First-principles data

| Formula | Method | Remark | top zone-centre optical mode [cm-1] |
|---|---|---|---|
| sulvanite (Cu3VS4) | DFT-PBE | without LO-TO splitting | 436 |